Calculated properties

delafossite CuLaO2(11-20) surface, 5.7 Å slab by PBE+U+D3(BJ) -> calculated smallest valence-to-conduction band gap at the same k-point 2.263 eV